DFT results

GaN(0001) having three Ga–OH and one Ga–H₂O per four top-layer Ga atoms, with 5.7 Ga–OH per nm² then converted to Ga–F, 1.05 nm² cell by HSE06//r2SCAN+rVV10 (remark: the polar slab has an unscreened field; the starting surface has a lower form) → valence band edge of the top half of the slab, referenced to the vacuum level -8.23 eV, E_CBM − E_vac for the slab's top half -4.00 eV
Rh(110) slab with a single F-for-Rh substitution at 5.2 Å depth by r2SCAN+rVV10 on rescaled rev-vdW-DF2 geometries (remark: the same calculation in rev-vdW-DF2 missed its lab check on pure metals) → energy to replace one rhodium atom with fluorine, referred to gaseous HF less half a molecule of H₂ and to solid rhodium 3.45 eV
gas-phase dissociation 4-NCC6H4NH2⁻ → C7H5N2⁻ (SMILES N#Cc1ccc([NH])cc1) + H, parent molecule: 4-aminobenzonitrile by ωB97M-V//ωB97X-D3(BJ) (remark: not checked against measurements; more diffuse functions might bind the anion more; the ion is at best metastable; a dipole-bound anion wouldn't show in this basis) → D(0 K) 1.31 eV
N-substituted 3C-SiC (F-43m, 1.56% of the Si sublattice, dopant concentration 7.6×10²⁰ cm⁻³), periodic array of neutral dopants, at the undoped r2SCAN lattice, site symmetry 3m, no spin-orbit coupling by TASK on r2SCAN geometries (remark: not checked against measurements) → doping-induced shift of the lowest level of the split valence band edge (minority spin) -0.208 eV, VBM spectral weight in the lowest of its split levels (minority spin) 18 %, minority-spin VB edge shift (doped − undoped), second-lowest split level 0.004 eV, spectral weight of the second-lowest VBM-derived level (minority spin) 65 %, shift on doping of the third-lowest level into which the valence band edge splits (minority spin) 0.573 eV, spectral weight of the third-lowest level into which the valence band edge splits (minority spin) 14 %
a-Si₃N₄ surface bearing 4.3 NH₂ groups and 4.3 NH groups per nm², reaction Mo(CO)6 → Mo(CO)5* + CO at a full inhibitor layer of acetylacetone (enol) (bound by Hacac + NH2* → C5H7O2* + NH3; 3.4 per nm²), less one molecule per cell,, 1.16 nm² cell by HSE06-D3(BJ)//r2SCAN+rVV10 (remark: not checked against measurements; its edge-sharing tetrahedra may be unusually reactive; one patch of a glass that a learned potential made; the slab has a lower form) → E(adsorbed products) − E(separated reactants) 1.03 eV, ΔE_rxn (separated reactants → separated products) 1.16 eV
Ca-doped wurtzite ZnS with Ca on 16.7% of cation sites, stress-free, one quasi-random Zn40Ca8S48 cell, single domain by DFT-r2SCAN (remark: not checked against measurements) → piezoelectric constant e31 -0.24 C/m2, piezoelectric constant e15 -0.15 C/m2, e31,eff of a substrate-clamped thin film -0.62 C/m2
the gas-phase dissociation MoF6 → MoF5 + F by ωB97M-V//ωB97X-D3(BJ) (remark: not checked against measurements) → bond dissociation energy at 0 K 3.54 eV
the gas-phase ion-pair formation e⁻ + SnH2Cl → SnH2⁺ (as loosely held pieces) + Cl⁻ + e⁻ by CCSD(T)//ωB97X-D3(BJ) (remark: not checked against measurements) → 0 K thermochemical threshold energy 7.00 eV
bilayer of H-WSTe (S-W-Te from the bottom) on MoSe2 with its upper layer shifted 7/12 of the cell's long diagonal from AbA AcA stacking, sites lettered from the bottom, anions in capitals, strained to a common lattice, AbA BaB is at 1/3 by r2SCAN+rVV10 (remark: not checked against measurements) → relative stacking energy (AbA BaB set to zero) 17.08 meV per unit cell, vertical distance between the nearest atomic planes of adjacent layers 3.235 Å, change in electrostatic potential from the bottom vacuum to the top vacuum 1419.1 mV
aminated (001) monoclinic HfO₂ covered by 3.8 bridging NH₂ and 3.8 bridging OH per square nanometre, etch step *Hf + *OH + HF(g) + NH3(g) → *Hf-F + H2O(g) + NH3(g) (HF turning OH into H2O, with NH3 as the proton's relay), 1.06 nm² cell by ωB97M-V//r2SCAN+rVV10 (remark: not checked against measurements; the barrier may be largely the molecule's release from another site; the surface is metastable, as it has a lower form) → energy barrier from the adsorbed state 0.68 eV, energy of the TS referenced to the separated reactants -1.07 eV
two-atom system of uncharged W and Re in free space, lowest electronic state found, classical scattering by the repulsive part of the potential, W striking Re at rest, by laboratory energy by scalar-relativistic r2SCAN (remark: not checked against measurements) → S_n at 199 eV 493 eV Å², S_n at 596 eV 1030 eV Å², S_n at 1987 eV 2120 eV Å², S_n at 5962 eV 3780 eV Å²
one Ta atom on free-standing monolayer h-BN with a divacancy, at the transition state for passing through by r2SCAN+rVV10 → distance from the sheet's mid-plane 0.00 Å, net atomic charge of Ta from Bader analysis 1.69 e, m_Hirshfeld(Ta) 0.82 μB, M_tot 1 μB, r_min(Ta–N) 1.94 Å, r_min(Ta–B) 2.21 Å